Computed values

| compound | space group | system | theory | isotropic hyperfine interaction with the oxygen-17 nucleus [MHz] | ¹⁷O anisotropic HFCC A_aniso (A∥ = A_iso + 2A_aniso) [MHz] | ¹⁷O quadrupole coupling constant [MHz] | net spin within the atom's Voronoi cell [electrons] |
|---|---|---|---|---|---|---|---|
| alpha-Al2O3 | R-3c | La on Al's site next to Zr on Al's site, charge +2, spin 1/2, about C1 symmetry, nucleus: O with 4 Al at 1.85 to 1.97 Å, 2.58 Å from the atom with the most spin | PBEsol on HSE06 geometries | -2.29 | -6.64 | 1.86 | 0.040 |